compound  symmetry  method  result
Cs2RbVOF5  I4mm  r2SCAN+U  average Bader volume per Cs atom 34.9 Å3; average Bader volume per Rb atom 23.4 Å3; average Bader volume per V atom 6.9 Å3; average Bader volume per O atom 16.7 Å3; average Bader volume per F atom 15.4 Å3
CoPtSn<sub>4</sub>  No. 166  r2SCAN  average Bader volume per Co atom 15.1 Å3; average Bader volume per Pt atom 24.4 Å3; average Bader volume per Sn atom 21.5 Å3
CaAl2Te4  P4/nbm  r2SCAN+rVV10  average Bader volume per Ca atom 16.1 Å3; average Bader volume per Al atom 7.9 Å3; average Bader volume per Te atom 46.1 Å3
CrFe<sub>3</sub>  No. 65  r2SCAN  average Bader volume per Cr atom 11.2 Å3; average Bader volume per Fe atom 11.6 Å3
AcCuTh<sub>2</sub>N<sub>4</sub>  No. 63  r2SCAN  average Bader volume per Cu atom 11.9 Å3; average Bader volume per Ac atom 23.0 Å3; average Bader volume per Th atom 18.5 Å3; average Bader volume per N atom 15.1 Å3
Tl<sub>2</sub>NdTbSe<sub>4</sub>  No. 10  r2SCAN+rVV10  average Bader volume per Tl atom 30.9 Å3; average Bader volume per Nd atom 19.9 Å3; average Bader volume per Tb atom 17.2 Å3; average Bader volume per Se atom 34.3 Å3
CoMnB<sub>2</sub>O<sub>5</sub>  No. 2  r2SCAN+U  average Bader volume per Co atom 9.4 Å3; average Bader volume per Mn atom 10.3 Å3; average Bader volume per B atom 1.5 Å3; average Bader volume per O atom 13.6 Å3
CsKCd2As2  P4mm  r2SCAN+rVV10  average Bader volume per Cs atom 39.6 Å3; average Bader volume per K atom 23.5 Å3; average Bader volume per Cd atom 21.0 Å3; average Bader volume per As atom 36.0 Å3
BTGS  No. 150  r2SCAN  average Bader volume per Ba atom 24.0 Å3; average Bader volume per Ga atom 8.4 Å3; average Bader volume per Ta atom 8.9 Å3; average Bader volume per Si atom 2.9 Å3; average Bader volume per O atom 15.4 Å3
LiAcP<sub>4</sub>O<sub>12</sub>  No. 15  r2SCAN  average Bader volume per Li atom 3.1 Å3; average Bader volume per Ac atom 21.5 Å3; average Bader volume per P atom 2.8 Å3; average Bader volume per O atom 16.9 Å3
Na<sub>3</sub>Mn<sub>4</sub>F<sub>12</sub>  No. 204  r2SCAN+U  average Bader volume per Na atom 8.6 Å3; average Bader volume per Mn atom 9.2 Å3; average Bader volume per F atom 15.1 Å3
BaAu<sub>4</sub>In<sub>2</sub>  No. 140  r2SCAN  average Bader volume per Ba atom 28.1 Å3; average Bader volume per Au atom 23.9 Å3; average Bader volume per In atom 20.3 Å3
ZrTiIn2  P4/mmm  r2SCAN  average Bader volume per Zr atom 18.1 Å3; average Bader volume per Ti atom 14.5 Å3; average Bader volume per In atom 25.0 Å3
HfTiCo2Cu2Al2  P-4m2  r2SCAN  average Bader volume per Hf atom 13.2 Å3; average Bader volume per Ti atom 9.9 Å3; average Bader volume per Co atom 17.7 Å3; average Bader volume per Cu atom 16.5 Å3; average Bader volume per Al atom 8.8 Å3
RhPtZnIn  No. 47  r2SCAN  average Bader volume per Rh atom 17.1 Å3; average Bader volume per Pt atom 19.6 Å3; average Bader volume per Zn atom 11.2 Å3; average Bader volume per In atom 13.8 Å3
CaScNi<sub>2</sub>Ga  No. 44  r2SCAN  average Bader volume per Ca atom 13.0 Å3; average Bader volume per Sc atom 12.9 Å3; average Bader volume per Ni atom 19.7 Å3; average Bader volume per Ga atom 21.3 Å3
Ta<sub>3</sub>V  No. 63  r2SCAN  average Bader volume per Ta atom 18.6 Å3; average Bader volume per V atom 13.0 Å3
Sr2AgRhO5  Cmcm  r2SCAN  average Bader volume per Ag atom 16.4 Å3; average Bader volume per Sr atom 15.1 Å3; average Bader volume per Rh atom 11.2 Å3; average Bader volume per O atom 12.1 Å3
PdV2S5  C2/m  r2SCAN  average Bader volume per Pd atom 17.0 Å3; average Bader volume per V atom 8.7 Å3; average Bader volume per S atom 21.3 Å3
YRhCuGe<sub>2</sub>  No. 119  r2SCAN  average Bader volume per Y atom 15.7 Å3; average Bader volume per Rh atom 19.6 Å3; average Bader volume per Cu atom 13.7 Å3; average Bader volume per Ge atom 18.5 Å3
C<sub>15</sub>H<sub>13</sub>Cl<sub>2</sub>NOS  No. 2  r2SCAN+rVV10  average Bader volume per C atom 9.9 Å3; average Bader volume per H atom 6.3 Å3; average Bader volume per O atom 17.6 Å3; average Bader volume per N atom 11.0 Å3; average Bader volume per S atom 23.8 Å3; average Bader volume per Cl atom 29.3 Å3
AuIr(SO<sub>4</sub>)<sub>2</sub>  No. 12  r2SCAN  average Bader volume per Au atom 28.0 Å3; average Bader volume per Ir atom 13.3 Å3; average Bader volume per S atom 3.6 Å3; average Bader volume per O atom 14.0 Å3
CaMn2O4  Cmcm  r2SCAN+U  average Bader volume per Ca atom 10.6 Å3; average Bader volume per Mn atom 8.0 Å3; average Bader volume per O atom 12.0 Å3
CsOsF6  R-3m  r2SCAN  average Bader volume per Cs atom 35.4 Å3; average Bader volume per Os atom 10.5 Å3; average Bader volume per F atom 17.0 Å3